{"compound": "TlBiTe2", "space_group": "R-3m", "system": "(10-17) surface", "method": "r2SCAN+rVV10", "surface energy [J/m2]": 0.36}
{"compound": "trigonal PbS2 (lead(IV) sulfide)", "space_group": "P-3m1", "system": "(10-10) surface plane", "method": "r2SCAN+rVV10", "surface energy [J/m2]": 0.25}